Computed values

Calculations on the complex formed by Hf at the Al position and Y at the Al position in wurtzite aluminum nitride (P6_3mc) (charge 0, spin 1/2, about C1 symmetry, nucleus: N with 2 Al at 1.82 to 1.84 Å, 1 Hf at 2.02 Å and 1 Y at 2.19 Å, 2.02 Å from the atom with the most spin) with DD-PBE0 on HSE06 geometries yield an a_iso(¹⁴N) of 1.40 MHz, a ¹⁴N anisotropic hyperfine constant b (A∥ = a + 2b) of 1.89 MHz, an e²Qq/h (¹⁴N) of 0.98 MHz and a net unpaired spin inside the atomic Voronoi polyhedron of 0.056 electrons.
With r2SCAN+rVV10, we obtain for the reaction Hf-O + H2 → Hf-H + H-O of one molecule with one Hf-O bond in non-crystalline HfAl2O5 (at one 2 Å bond picked as typical, with the attacked Hf bonded to 7 O, and the leaving O to 1 Al and 2 Hf at angles of 103° and 121° to the bond, before the molecule comes) (remark: a learned potential made the glass) an atoms-in-molecules (AIM) charge on the Hf undergoing attack of 2.61 e and an AIM charge on the departing oxygen atom of -1.42 e.
Calculations on CHNH2* → CHNH* + H* on Al/Ru-terminated RuAl(110) with harmonic transition-state theory on RPBE//rev-vdW-DF2 yield a log10 k_fwd (s⁻¹) at 200 °C of 4.7, a log10 k_fwd (s⁻¹) at 300 °C of 6.2, a log10 k_fwd (s⁻¹) at 400 °C of 7.3 and a log10 of the reverse reaction rate per site in s⁻¹ at unit coverages and 300 °C of 0.0.
Calculations on Al on Y's site next to Zr on Y's site in cubic Y2O3 (Ia-3) (charge 0, spin 1/2, on the Y site with 6 O at a mean 2.28 Å and the Y site with 6 O at a mean 2.28 Å, about C1 symmetry, nucleus: Al with 4 O at 1.82 to 1.86 Å, part of the defect, 3.26 Å from the atom with the most spin) with PBEsol on HSE06 geometries (remark: the isotropic part lacks core polarization) yield a ²⁷Al Fermi contact coupling A_iso of 55.1 MHz and a ²⁷Al dipolar hyperfine coupling b (A_∥ = a_iso + 2b) of 0.50 MHz.